Computed values

Compound & Symmetry & System & Theory & Average DOS within approximately ±0.4 eV of the Fermi level [states/eV per atom] \\
\hline
ordered Sn$_{0.3}$Ge$_{0.6}$Si$_{0.1}$ & Cm, No. 8 & $\mathrm{C_{Ge}}$ center (site 2 of 6), 1 in 18 & HSE06 & 0.027 \\